Simulation summary

r2SCAN meta-GGA predicts that CuZn2AlPo4 (Pmn2_1) has an E_form of -0.23 eV/atom.
DFT (PBE) predicts that CrNbF6 (I4/mmm) has an E_form of -2.70 eV/atom.
r2SCAN+rVV10 predicts that Sr2HfS4 (I4/mmm) has a theoretical density of 4.47 g/cm3, a decomposition energy ΔEd (compound minus competing phases) of 108 meV/atom and a cohesion energy of 5.39 eV/atom.
r2SCAN meta-GGA gives Cs2RuO3 (P-62c) a net spin moment of 0.00 Bohr magnetons per atom.
HSE06 hybrid DFT gives KLaO2 (R-3m) a calculated electronic band gap of 5.23 eV.
r2SCAN meta-GGA predicts that Li2EuIrIn2 (Cmcm) has a theoretical density of 6.87 g/cm3, a decomposition energy ΔEd (compound minus competing phases) of 140 meV/atom, a cohesion energy of 3.22 eV/atom and a DOS(EF) of 0.58 per eV per atom.
In experiments on Sr2Fe2O5 (Pnma), the ordered moment is 4.5 μB (for Fe, 77 K). r2SCAN+U gives Sr2Fe2O5 (I4/mmm) a highest magnetic moment on any atom of 3.60 Bohr magnetons, a magnetization of 0.00 T and a FM stabilisation energy against the most favourable competing order of -310 meV per magnetic atom.
r2SCAN meta-GGA gives SrCaGa3Al (P3m1) a net spin moment of 0.00 Bohr magnetons per atom.
HSE06 hybrid DFT predicts that CsVN2 (C2/c) has a calculated electronic band gap of 1.83 eV.
r2SCAN+rVV10 predicts that Cs2HgI4 (Pnma) has a net spin moment of 0.00 Bohr magnetons per atom.
In experiments on LiBO2 (phase not stated), the density is 2.18 g/cm³ (298 K, monoclinic). r2SCAN meta-GGA gives LiBO2 (Cc) a theoretical density of 2.89 g/cm3, a decomposition energy ΔEd (compound minus competing phases) of -25 meV/atom and a cohesion energy of 5.92 eV/atom.
DFT (PBE) predicts that URhB (P6_3/mmc) has a net spin moment of 0.00 Bohr magnetons per atom.
r2SCAN+U gives La2YMn3O9 (Pnma) a theoretical density of 6.21 g/cm3 and a decomposition energy ΔEd (compound minus competing phases) of 13 meV/atom.
r2SCAN meta-GGA gives RbFeSe2 (C2/c) a theoretical density of 4.11 g/cm3, a decomposition energy ΔEd (compound minus competing phases) of -61 meV/atom and a cohesion energy of 3.57 eV/atom.
r2SCAN meta-GGA predicts that KTiF5 (Imma) has a mean atomic volume of 15.5 Å³ per atom.
r2SCAN meta-GGA predicts that Co3Ni (I4/mmm) has an E_form of 0.00 eV/atom.